Simulation summary

| Formula | Symmetry | System | Functional | Remark | Result |
|---|---|---|---|---|---|
| α-quartz silicon(IV) oxide | P3221 | Hf_Si–N_O pair, charge +2, spin 1/2, about C1 symmetry, nucleus: Hf with 5 O at 1.87 to 2.47 Å and 1 N at 2.15 Å, part of the defect, 2.15 Å from the atom with the most spin | DD-PBE0 on HSE06 geometries | - | ∫(ρ↑ − ρ↓) dV over the atom's Voronoi cell 0.003 electrons |
| bixbyite In2O3 | Ia-3 | Hf on In's site next to a vacancy of In, charge -1, spin 1/2, on the In site with 6 O at a mean 2.18 Å and the In site with 6 O at a mean 2.19 Å, about C1 symmetry, nucleus: In with 6 O at 2.10 to 2.27 Å, 2.22 Å from the atom with the most spin | PBEsol on HSE06 geometries | this charge is never the stable one | ∫(ρ↑ − ρ↓) dV over the atom's Voronoi cell -0.006 electrons |
| monoclinic zirconium(IV) oxide | P21/c | C_O–Ti_Zr pair, charge -1, spin 1/2, on the O site with 4 Zr at a mean 2.21 Å, about C1 symmetry, nucleus: Zr with 6 O at 2.04 to 2.30 Å and 1 C at 2.35 Å, 2.35 Å from the atom with the most spin | PBEsol on HSE06 geometries | this charge is never the stable one | ∫(ρ↑ − ρ↓) dV over the atom's Voronoi cell 0.076 electrons |
| monoclinic hafnium(IV) oxide | - | F_O–Nb_Hf pair, charge -1, spin 1/2, on the O site with 3 Hf at a mean 2.08 Å, about C1 symmetry, nucleus: Hf with 6 O at 2.04 to 2.20 Å and 1 F at 2.22 Å, 3.58 Å from the atom with the most spin | DD-PBE0 on HSE06 geometries | this charge is never the stable one | ∫(ρ↑ − ρ↓) dV over the atom's Voronoi cell 0.001 electrons |
| zinc blende carborundum | - | Cu_Si, 3C polytype, charge -1, spin 1, about C3v symmetry, nucleus: Cu with 4 C at 1.99 to 2.02 Å, part of the defect and with the most spin | DD-PBE0 on HSE06 geometries | - | ∫(ρ↑ − ρ↓) dV over the atom's Voronoi cell 0.568 electrons |
| HfSiO4 | I41/amd | Zn on Hf's site, charge -1, spin 1/2, about Cs symmetry, nucleus: O with 1 Si at 1.57 Å and 1 Hf at 2.09 Å, 2.54 Å from the atom with the most spin | r2SCAN on HSE06 geometries | this charge is never the stable one | ∫(ρ↑ − ρ↓) dV over the atom's Voronoi cell 0.125 electrons |
| indium monophosphide | - | In_P, charge 0, spin 1, about C3v symmetry, nucleus: In with 3 P at 2.53 to 2.56 Å and 1 In at 2.79 Å, 2.79 Å from the atom with the most spin, mean of 3 alike | HSE06 | - | ∫(ρ↑ − ρ↓) dV over the atom's Voronoi cell 0.202 electrons; s-orbital spin population in the atom's PAW sphere 0.029 electrons; PAW-sphere p spin population of the atom 0.158 electrons; integrated d spin density inside the atomic PAW sphere 0.020 electrons |
| gallium monoarsenide | - | Ga_As–Zn_Ga pair, charge 0, spin 1/2, about Cs symmetry, nucleus: Ga with 1 Ga at 2.40 Å and 3 As at 2.44 to 2.49 Å, 2.4 Å from the atom with the most spin | r2SCAN on HSE06 geometries | probably depends on the cell's size | ∫(ρ↑ − ρ↓) dV over the atom's Voronoi cell -0.002 electrons |
| diamond-cubic Ge | Fd-3m | In on Ge's site next to S on Ge's site, at the measured lattice, charge 0, spin 1/2, about C3v symmetry, nucleus: Ge with 4 Ge at 2.45 to 2.46 Å, 3.92 Å from the atom with the most spin, mean of 6 alike | PBEsol on HSE06 geometries | the cell is far too small for this state; sensitive to the k-mesh | ∫(ρ↑ − ρ↓) dV over the atom's Voronoi cell 0.014 electrons |
| β-Si3N4 | P63/m | Rh on Si's site, charge 0, spin 1/2, about Cs symmetry, nucleus: Rh with 4 N at 1.84 to 2.00 Å, part of the defect and with the most spin | PBEsol on HSE06 geometries | - | ∫(ρ↑ − ρ↓) dV over the atom's Voronoi cell 0.511 electrons |
| gallium monophosphide | - | Mg_Ga–v_P pair, charge +1, spin 1/2, about C3v symmetry, nucleus: P with 3 Ga at 2.32 to 2.35 Å and 1 Mg at 2.46 Å, 4.65 Å from the atom with the most spin, mean of 3 alike | HSE06 | this charge is never the stable one | ∫(ρ↑ − ρ↓) dV over the atom's Voronoi cell 0.011 electrons; PAW-sphere p spin population of the atom 0.006 electrons |
| elemental silicon | - | Rh_i, charge +1, spin 1, about Td symmetry, nucleus: Si with 4 Si at 2.35 Å, 5.93 Å from the atom with the most spin, mean of 12 alike | PBEsol on HSE06 geometries | not a gapped ground state in this method | ∫(ρ↑ − ρ↓) dV over the atom's Voronoi cell 0.007 electrons |